Simulation summary

* tin sesquiselenide in R-3m: r²SCAN+rVV10 frequency of the lowest Γ-point optical mode (negative values denote imaginary frequencies) 44.06 cm-1
* W₂GaC in R3m: HSE06 frequency of the lowest Γ-point optical mode (negative values denote imaginary frequencies) 109.4 cm-1
* Al₄NAs₂Sb in I-42m, under 0.5 GPa: PBEsol frequency of the lowest Γ-point optical mode (negative values denote imaginary frequencies) 92.30 cm-1
* YPd₂Ge₂ in I4/mmm: PET-OMAD-S (machine-learned potential) frequency of the lowest Γ-point optical mode (negative values denote imaginary frequencies) 73.30 cm-1
* shandite-type Ni₃In₂Se₂, under 4 GPa: SevenNet-0 (machine-learned potential) frequency of the lowest Γ-point optical mode (negative values denote imaginary frequencies) 59.33 cm-1
* pyrochlore cadmium pyrotantalate: PBEsol frequency of the lowest Γ-point optical mode (negative values denote imaginary frequencies) 36.44 cm-1, mean high-frequency relative permittivity 5.820, static refractive index n(0) averaged over directions 2.413, optical birefringence (extraordinary minus ordinary) 0.000
* FeMn₃B₂ in Fmm2: PET-OMat-S (machine-learned potential) frequency of the lowest Γ-point optical mode (negative values denote imaginary frequencies) 199.5 cm-1
* dicalcium cuprate in Immm, +1% uniaxial deformation along [001]: PET-MAD-S 1.6 (machine-learned potential) frequency of the lowest Γ-point optical mode (negative values denote imaginary frequencies) 164.4 cm-1